Simulation summary

monoclinic hafnia, Y–W defect pair (Y_Hf–W_Hf), charge +1, atom: W with 7 O at 1.86 to 2.22 Å, part of the defect by PBEsol ΔSCF on r2SCAN geometries (remark: such values missed their lab check, which had only other elements) => W 4f core-level binding energy shift relative to substitutional W on the Hf site in charge state +2 -0.26 eV
a Ga vacancy near the interface of pseudomorphic Al0.5Ga0.5N on GaN(0001), 6.2 Å into the GaN from interface 1, the Ga face, (0001), of GaN against Al0.5Ga0.5N, at a site bonded to 4 N by HISS (remark: one site in one model; a metastable level in HSE06; the defect moves or rebonds away from this site; the same calculation in HSE06 missed its lab check) => (+3/+2) charge transition level above the VBM of GaN 1.39 eV
a-InGaZnO (In:Ga:Zn = 2:3:1), O atom (bonded to 1 In, 1 Ga and 1 Zn; to 1 In, 1 Ga and 2 Zn without the defect; 3.25 Å from the defect) at an O vacancy with one H 4.2 Å away (charge -1; as H on metal; the missing O was bonded to 2 In and 2 Ga; the metals nearest to the vacant site are In at 1.6 Å, Zn at 1.8 Å, Ga at 1.9 Å, Ga at 3.1 Å and Ga at 3.6 Å) by r²SCAN (remark: not checked against measurements; a learned potential made the glass; it may ionize in a larger cell; metals trap two of the electrons, and in HSE06 such forms are almost never as stable as charge +1; without the cell's charged background, about 0.2 eV higher per unit of positive charge; with the core hole its sign may differ) => O 1s binding energy shift without final-state effects, relative to the O average in the defect-free film -0.69 eV, O 1s binding energy shift without final-state effects, relative to the same atom in the absence of the defect -0.55 eV
bare Cu(111), surface Cu atom (bonded to H and 9 Cu; level with the adsorbate-free surface's top heavy atom; one of 2 alike) beside the adsorbed product of the step C5H5* → C5H4* + H* (earlier: Cp is adsorbed alone), coverage 1.14 per nm² by r2SCAN+rVV10 (remark: the product may have lower forms) => d(Cu–H) 1.71 angstrom, shortest Cu–Cu bond length 2.49 angstrom, largest bonded Cu–Cu distance 2.61 angstrom
ligand exchange between WBr5 and SiH3N(CH3)2 to give W(N(CH3)2)Br4 and SiH3Br in the gas phase by transition-state theory with Eckart tunneling on r2SCAN-D4//ωB97X-D3(BJ) (ωB97X-V for some structures) (remark: not checked against measurements; overstated, as the saddle lies below the reactants; strong spin-orbit coupling is left out) => log10(k∞/cm³ molecule⁻¹ s⁻¹) at 100 °C -19.2, log10(k∞/cm³ molecule⁻¹ s⁻¹) at 200 °C -18.7, log10(k∞/cm³ molecule⁻¹ s⁻¹) at 300 °C -18.3, log10(k∞/cm³ molecule⁻¹ s⁻¹) at 400 °C -18.1
hexagonal lanthana (P-3m1, trigonal), Y–Ge defect pair (Y_La–Ge_La), charge +1, atom: O with 1 Ge at 1.81 Å, 1 Y at 2.28 Å and 2 La at 2.48 to 2.49 Å, 1.8 Å from the defect by PBEsol ΔSCF on r2SCAN geometries (remark: such values missed their lab check) => O 1s XPS chemical shift vs. the equivalent site in the defect-free crystal 1.24 eV, O 1s XPS chemical shift vs. the mean of all oxygen sites in the defect-free crystal 1.37 eV
a-InGaZnO (In:Ga:Zn = 3:2:1), O atom (of a hydroxyl; neighbours Ga at 1.93 Å (which has 5 O), In at 2.23 Å (6 O); H at 0.987 Å; 0.99 Å from the defect) at interstitial H (charge +1; as a hydroxyl; nearest metals Ga at 2.4 Å, In at 2.6 Å, Ga at 2.7 Å, Ga at 3.1 Å and Ga at 3.2 Å), broadening of 1 eV, energy axis shifted so the ZnO peak matches experiment by LAK with a full core hole on r2SCAN geometries (remark: such values missed their lab check; a learned potential made the glass; includes a lasting rearrangement of the glass) => oxygen K-edge photoabsorption onset (defined by σ reaching 0.25 Mb) 533.59 eV, O K-edge XAS intensity-weighted average energy (IWAE, 528–548 eV) 539.28 eV, X-ray absorption peak energy Ep (O K edge, 1st of 3 peaks) 536.3 eV, O K-edge absorption peak energy (2nd of 3 peaks) 538.6 eV, energy position of peak 3 of 3 in the O K-edge absorption spectrum 544.5 eV
diffusion of the Ni self-interstitial along the coincidence interface of NiAl(110) with Ta-terminated WC-type TaN(0001), domain-matched at 13:20 surface unit cells, 16.1° twist, TaN carrying strains of 1.5% and -0.6% by PBEsol (remark: the same calculation in r2SCAN missed its lab check; an idealized interface) => segregation energy referenced to the identical defect in bulk NiAl (negative values favor segregation) -2.72 eV